Calculated properties

adsorbed CH₂CHOH on Mo(110)
functional: rev-vdW-DF2
remark: this method missed its lab check on binding energies
harmonic free energy of adsorption at 10 Pa (200 °C): -0.55 eV
harmonic free energy of adsorption at 10 Pa (300 °C): -0.27 eV
harmonic free energy of adsorption at 10 Pa (400 °C): 0.01 eV

adsorbed ZnCl₂ on Ni(111)
functional: rev-vdW-DF2
remark: this method missed its lab check on binding energies; some starts fell apart, so it may be short-lived
harmonic free energy of adsorption at 10 Pa (200 °C): -0.55 eV
harmonic free energy of adsorption at 10 Pa (300 °C): -0.32 eV
harmonic free energy of adsorption at 10 Pa (400 °C): -0.09 eV

Al(CH₃)Cl₂ on Al/Ir-terminated IrAl(110)
functional: rev-vdW-DF2
remark: this method missed its lab check on binding energies
harmonic free energy of adsorption at 10 Pa (200 °C): -0.61 eV
harmonic free energy of adsorption at 10 Pa (300 °C): -0.34 eV
harmonic free energy of adsorption at 10 Pa (400 °C): -0.08 eV

atomic Zn adsorbed on Ru(0001)
functional: optB88-vdW//rev-vdW-DF2
remark: the same calculation in rev-vdW-DF2 missed its lab check on binding energies
harmonic free energy of adsorption at 10 Pa (200 °C): -0.63 eV
harmonic free energy of adsorption at 10 Pa (300 °C): -0.43 eV
harmonic free energy of adsorption at 10 Pa (400 °C): -0.23 eV

SiH₃CH₃* on Si-terminated Mo₃Si(110)
functional: r²SCAN+rVV10//rev-vdW-DF2
remark: the same calculation in rev-vdW-DF2 missed its lab check on binding energies
harmonic free energy of adsorption at 10 Pa (200 °C): -0.31 eV
harmonic free energy of adsorption at 10 Pa (300 °C): -0.06 eV
harmonic free energy of adsorption at 10 Pa (400 °C): 0.19 eV

CH₃CH(CH₃)NCHCH₃ on the Al-terminated (001) surface of θ-phase CuAl₂
functional: RPBE//rev-vdW-DF2
remark: the same calculation in rev-vdW-DF2 missed its lab check on binding energies
harmonic free energy of adsorption at 10 Pa (200 °C): 0.61 eV
harmonic free energy of adsorption at 10 Pa (300 °C): 0.91 eV
harmonic free energy of adsorption at 10 Pa (400 °C): 1.20 eV

SiCl₂F₂ on Ni/Si-terminated NiSi(111)
functional: optB88-vdW//rev-vdW-DF2
remark: the same calculation in rev-vdW-DF2 missed its lab check on binding energies
harmonic free energy of adsorption at 10 Pa (200 °C): 0.77 eV
harmonic free energy of adsorption at 10 Pa (300 °C): 1.00 eV
harmonic free energy of adsorption at 10 Pa (400 °C): 1.23 eV

atomic Cl adsorbed on Mo/N-terminated β-Mo2N(001)
functional: RPBE//rev-vdW-DF2
remark: the same calculation in rev-vdW-DF2 missed its lab check on binding energies
harmonic free energy of adsorption at 10 Pa (200 °C): -2.68 eV
harmonic free energy of adsorption at 10 Pa (300 °C): -2.47 eV
harmonic free energy of adsorption at 10 Pa (400 °C): -2.27 eV

SiH₄* on Si-terminated NiSi₂(111)
functional: r²SCAN+rVV10//rev-vdW-DF2
remark: the same calculation in rev-vdW-DF2 missed its lab check on binding energies
harmonic free energy of adsorption at 10 Pa (200 °C): 0.73 eV
harmonic free energy of adsorption at 10 Pa (300 °C): 0.92 eV
harmonic free energy of adsorption at 10 Pa (400 °C): 1.09 eV

SiO adsorbed on Ru/Si-terminated CsCl-type RuSi(110)
functional: optB88-vdW//rev-vdW-DF2
remark: the same calculation in rev-vdW-DF2 missed its lab check on binding energies; a pose that displaces a surface atom is lower
harmonic free energy of adsorption at 10 Pa (200 °C): -0.72 eV
harmonic free energy of adsorption at 10 Pa (300 °C): -0.49 eV
harmonic free energy of adsorption at 10 Pa (400 °C): -0.27 eV

adsorbed SiHF₃ on Rh(111)
functional: r²SCAN+rVV10//rev-vdW-DF2
remark: the same calculation in rev-vdW-DF2 missed its lab check on binding energies; some starts fell apart, so it may be short-lived; the slab's lower magnetic state isn't used
harmonic free energy of adsorption at 10 Pa (200 °C): 0.75 eV
harmonic free energy of adsorption at 10 Pa (300 °C): 0.96 eV
harmonic free energy of adsorption at 10 Pa (400 °C): 1.17 eV

Al(C₂H₅)₃ adsorbate on γ-phase TiAl(110) with Al termination
functional: r²SCAN+rVV10//rev-vdW-DF2
remark: the same calculation in rev-vdW-DF2 missed its lab check on binding energies; some starts fell apart, so it may be short-lived; the slab's lower magnetic state isn't used
harmonic free energy of adsorption at 10 Pa (200 °C): 0.13 eV
harmonic free energy of adsorption at 10 Pa (300 °C): 0.43 eV
harmonic free energy of adsorption at 10 Pa (400 °C): 0.73 eV